Calculated properties

Formula & System & Method & Remark & Adsorption-induced vacuum level shift ΔE$_{vac}$ (relative to the surface without adsorbate) [eV] \\
\hline
hydroxylated m-HfO$_{2}$($\bar{1}$11) with terminal and bridging OH coverages of 2.3 and 2.3 nm⁻² & intact adsorbed 1,2,4-triazole, coverage 0.76 per nm² & r2SCAN on r2SCAN+rVV10 geometries & - & -0.09 \\
unpassivated silicon (100) in the p(2×2) tilted-dimer structure & intact adsorbed TaCl5, coverage 0.85 per nm² & r2SCAN on r2SCAN+rVV10 geometries & partly dissociated, with a bond stretched by over 18%; at best metastable, as a reacted form is lower & -0.22 \\
AlN(10-10), with one NH2 on each top Al and one H on each top N & adsorbed product of the step N-H* + AlBr3 → N-AlBr2* + HBr, coverage 1.08 per nm² & r2SCAN on r2SCAN+rVV10 geometries & the product may have lower forms & 1.21 \\
β-Si3N4(0001) with 6.0 NH2 and 6.0 NH per nm² & adsorbed product of the step N-H* + Si2H6 → N-SiH3* + SiH4, coverage 0.67 per nm² & r2SCAN on r2SCAN+rVV10 geometries & the product may have lower forms & 0.30 \\